Computed values

compound; symmetry; system; theory; remark; result
wurtzite GaN; P63mc; Rh on Ga's site, charge +1, spin 1/2, about C1 symmetry, nucleus: Ga with 4 N at 1.94 to 1.99 Å, 3.24 Å from the atom with the most spin; PBEsol on HSE06 geometries; -; "e²qQ/h for ⁶⁹Ga 11.8 MHz; Voronoi spin population of the atom 0.006 electrons"
copper; Fm-3m, No. 225; decohesion at a (111) layer of ruthenium atoms substituting for copper, 6.03 Ru per nm² or 1 per 3 primitive cells of the plane, neutral cell, cut between atomic planes 2.06 Å apart; RPBE on rescaled r²SCAN geometries; "the same calculation in r2SCAN missed its lab check; may be of another magnetic state"; "segregation energy per Ru atom from the bulk to the relaxed fracture surface (negative for an embrittler) 0.25 eV; relative change in relaxed work of separation with respect to the pure crystal 10.3 %"
reconstruction of clean monoclinic HfO2(001) in which S was then put in place of O at 8.5 per nm²; -; recoil ejection of HfS from the surface, kick along the outward normal to the group HfS as a whole with ligands that it shared with its neighbours, which has 2 Hf-O, 3 Hf-S and 1 S-Hf bonds to the surface and whose Hf lies 1.38 Å below the highest atom, 1.06 nm² cell at 0 K; RPBE on r²SCAN geometries; not checked against measurements; neutral HfS removal energy at frozen geometry 12.36 eV
gaseous CoCp(PF3)⁺; -; quartet, cation of: (cyclopentadienyl)(trifluorophosphine)cobalt; PBE0-D3(BJ)//ωB97X-D3(BJ); "the doublet is spin-contaminated, so the true gap may differ much; a ground state's spin is unsure"; electronic energy difference E(doublet) − E(quartet) 0.27 eV
unfunctionalized AlN(10-10); -; ordered monolayer of the phosphonic acid C6H2F5O3P (R-PO(OH)2 → RPO3H* + H*, R = pentafluorophenyl, H* on a surface anion), 2.59 molecules per nm², 2 per cell; BEEF-vdW on rev-vdW-DF2 geometries; "this kind of calculation missed its lab check; such changes were mostly too negative; protons moved, so the layer isn't quite the equation's product"; ΔΦ (vacuum level shift, no band bending) 2.35 eV
normal spinel magnesium aluminate; -; Pd in an interstitial position (Pd_i); r2SCAN; "the spin is unsure; a lower state may be missing; the guest may have taken a host atom's site"; unpaired electron count at charge +4 0.0
decomposition of adsorbed RhCl(PF3)2 to adsorbed RhCl(PF3) and adsorbed PF3 on Rh(211) with 5.6 preadsorbed Al atoms per nm²; -; 1.78 nm² cell; harmonic transition-state theory on rev-vdW-DF2; "this method missed its lab check on clean surfaces' barriers; an adsorbed state may be short-lived; it may split as it lands; may be too fast, as any rise to the separated fragments isn't counted"; "log10 k_fwd (s⁻¹) at 200 °C 8.8; log10 k_fwd (s⁻¹) at 300 °C 9.5; log10 k_fwd (s⁻¹) at 400 °C 10.0"
the reaction Ru(Me-amd)2(CO)2* → Ru(CH3NC(CH3)NCH2)(Me-amd)(CO)2* + H* on Ru(0001) precovered with 3.8 NH per nm²; -; 1.59 nm² cell, Me-amd: N,N'-dimethylacetamidinate; optB88-vdW//rev-vdW-DF2; the same calculation in rev-vdW-DF2 missed its lab check on clean surfaces' barriers; "activation energy (E_a) relative to the adsorbed reactant state 0.57 eV; apparent activation energy relative to the gas-phase reactant -3.05 eV"